Computed values

| Formula | Symmetry | Case | Theory | Remark | Result |
|---|---|---|---|---|---|
| CuAlTeSe | Cc | - | r2SCAN meta-GGA | - | incompressibility 63 GPa |
| Ba2BiGa11O20 | Cm | (11-1) surface | r2SCAN meta-GGA | perhaps lowered by a distortion | surface energy per unit area 1.3 J/m² |
| ordered Mg₀.₅Zn₀.₅SnAs₂ | I4̄ | Cu(Zn) | the study of a defect (r2SCAN+rVV10, against HSE06's band edges) | - | defect formation enthalpy at mid-gap E_F under the growth conditions most favourable to the defect 0.38 eV |
| GeAs₂Te₄ | R3̄m | V(As) | a hydrogen-like model (on r2SCAN+rVV10's band mass) | a hydrogen-like estimate | defect acceptor ionization energy E_A − E_V from DD-RSH-CAM 0.00 eV; DD-RSH-CAM energy separation between the deepest defect level and the nearer of the VBM and CBM 0.01 eV |
| ordered CdTe₀.₅Se₀.₂₅S₀.₂₅ | I4̄2m | - | r2SCAN+rVV10 | - | ionisation energy of a hydrogen-like donor 13.5 meV; donor Bohr radius 51.6 angstrom; static dielectric constant for point-charge screening 10.3 |
| copper germanide Cu₁₃Ge₂ | P1̄ | - | DFT (PBEsol) | - | shear modulus 47 GPa; Young's modulus (Y) 127 GPa |
| scandium zirconium nitride Sc₂ZrN₃ | C2/m | - | r2SCAN meta-GGA | - | formation enthalpy -2.1 eV/atom |
| calcium platinum silicide Ca₃Pt₂Si₂ | Pbcm | - | r2SCAN meta-GGA | - | calculated band gap E_g 0.0 eV |
| Be5Te3Se2 | I-4m2 | - | r2SCAN meta-GGA | - | incompressibility 66 GPa |
| Y3Se4 | I4/mmm | - | r2SCAN meta-GGA | - | volumetric mass density 5.17 g/cm^3; decomposition energy ΔE_d (compound minus competing phases) 40 meV/atom; atomization energy per atom 5.35 eV/atom; electronic DOS g(E_F) 0.25 per eV per atom |
| ordered Mg₀.₂Zn₀.₈O | P3m1 | - | r2SCAN+rVV10 | or more | maximum eigenvalue of the hole effective-mass tensor 50 m_0 |
| CuInGeSe₄ | I4̄ | - | r2SCAN+rVV10 | - | volumetric mass density 5.35 g/cm^3; decomposition energy ΔE_d (compound minus competing phases) -4 meV/atom; atomization energy per atom 3.53 eV/atom |